When the band of the rock of CH3 bonded to Si (mixed with the antisymmetric Si-C stretch of CH3 bonded to Si; the 3rd highest in wavenumber of 3 such; 2 modes per cell) at the reacting site before the step O-SiMe3* + AlMe3 → O-AlMe2* + SiMe4 (earlier: SiMe3(NMe2) binds at O-H and loses NMe2 as HNMe2) on OH-terminated α-cristobalite SiO2(101) with 4.9 single Si-OH groups per nm² (cell covering 1.6 square nanometres) is calculated with r2SCAN+rVV10 (remark: such values missed their lab check in r2SCAN+rVV10; less sure, as it couples to atoms that were held), the harmonic wavenumber of the lowest mode in the band is 665 cm⁻¹ and the harmonic wavenumber of the highest mode in the band is 694 cm⁻¹.